formula & system & method & remark & result \\
\hline
TiN(111), with a full layer of O in the places of the next N, and H on one O in three, carrying the product of O-H* + Ru(dmbd)(CO)3 → O-Ru(CO)3(dmbd·H)* & reaction Ru(CO)3(dmbd·H)* + H2 → RuH(CO)3* + dmbd·H2, in-plane cell area 0.93 nm² & rev-vdW-DF2//r2SCAN+rVV10 & not checked against measurements; other bonds change too; the reference surface relaxed to a lower form & energy of the adsorbed products relative to the separated reactants -0.08 eV; desorption energy of the gaseous by-product 0.39 eV \\
OH-terminated amorphous HfO$_{2}$ (6.7 OH nm⁻²) & reaction O-H* + HfCpCl3 → O-Hf(C5H5)Cl2* + HCl (HfCpCl3 = trichloro(cyclopentadienyl)hafnium) at a full inhibitor layer of acetylacetone (enol) (bound by Hacac + OH* → C5H7O2* + H2O; 3.3 per nm²), less one molecule per cell,, in-plane cell area 1.19 nm² & r2SCAN+rVV10 & not checked against measurements; one patch of a glass that a learned potential made; the inhibitors move aside, over an unknown barrier & reaction energy including product desorption, relative to the separated reactants 0.25 eV \\
amorphous SiO2 with 4.1 OH per nm² & reaction O-H* + RuCpEt(CO)2 → O-Ru(C5H5)(CO)2* + C2H6 (RuCpEt(CO)2 = dicarbonyl(cyclopentadienyl)(ethyl)ruthenium) at a full inhibitor layer of acetic acid (bound by AcOH + OH* → C2H3O2* + H2O; 3.4 per nm²), 1.45 nm² cell & ωB97M-V//r2SCAN+rVV10 & not checked against measurements; a spectator ligand has slipped on or left its metal; one patch of a glass that a learned potential made; the slab has a lower form & energy of the adsorbed products relative to the separated reactants 0.63 eV \\
bare (111) face of copper & reaction Ru(EtCp)2 → C14H17Ru* + H* (by C-H scission; Ru(EtCp)2 = bis(ethylcyclopentadienyl)ruthenium) at a full inhibitor layer of butanoic acid (bound by nPrCOOH → C4H7O2* + ½ H2; 6.1 per nm²), less one molecule per cell,, in-plane cell area 1.48 nm² & r2SCAN+rVV10 & not checked against measurements; the inhibitors move aside, over an unknown barrier & energy of the adsorbed products relative to the separated reactants 1.29 eV \\
bare (111) face of platinum & reaction C4H7O* + H2 → butanal + H* at a full inhibitor layer of butanal (bound by butanal → C4H7O* + ½ H2; 5.4 per nm²), in-plane cell area 1.67 nm² & optB88-vdW//r2SCAN+rVV10 & r2SCAN+rVV10 missed its lab check on layers' densities and losses & reaction energy including product desorption, relative to the separated reactants 0.74 eV \\
(0001) surface of wurtzite CoO bearing 5.7 bridging OH groups per square nanometre, representing cobalt native oxide & reaction Ru(EtCp)2 → C14H17Ru* + H* (by C-H scission, and then H2O leaves to the gas; Ru(EtCp)2 = bis(ethylcyclopentadienyl)ruthenium) at a full inhibitor layer of (dimethylamino)trimethylsilane (bound by SiMe3(NMe2) + H* → SiC3H9* + C2H7N; 2.8 per nm²), in-plane cell area 1.40 nm² & HSE06-D3(BJ)//r2SCAN+rVV10 & not checked against measurements & energy of the adsorbed products relative to the separated reactants 1.36 eV; reaction energy including product desorption, relative to the separated reactants 2.16 eV \\
bare (110) face of tungsten & reaction MoOF4 → MoOF4* (between the inhibitors) at a full inhibitor layer of butanethiol (bound by BuSH → C4H9S* + ½ H2; 6.1 per nm²), less one molecule per cell,, in-plane cell area 1.48 nm² & r2SCAN+rVV10 & not checked against measurements; the reference layer relaxed to a lower form & energy of the adsorbed products relative to the separated reactants -3.00 eV \\
amorphous Al2O3 with 7.2 F per nm² & reaction F* + HfCl4 → Cl* + HfFCl3 at a full inhibitor layer of aniline (bound by aniline → aniline*; 0.9 per nm²), 1.11 nm² cell & ωB97M-V//r2SCAN+rVV10 & not checked against measurements; in the adsorbed product the ligand only bridges to the surface; one patch of a glass that a learned potential made; the slab has a lower form & energy of the adsorbed products relative to the separated reactants -1.51 eV \\
bare (0001) face of ruthenium & reaction [C6H5S]* + Ru(tmm)(CO)3 → [C6H5S]Ru(tmm)(CO)2* + CO (Ru(tmm)(CO)3 = tricarbonyl(trimethylenemethane)ruthenium) at a full inhibitor layer of benzenethiol (bound by PhSH → C6H5S* + ½ H2; 1.9 per nm²), in-plane cell area 1.57 nm² & optB88-vdW//r2SCAN+rVV10 & not checked against measurements & energy of the adsorbed products relative to the separated reactants -1.30 eV; reaction energy including product desorption, relative to the separated reactants 0.29 eV \\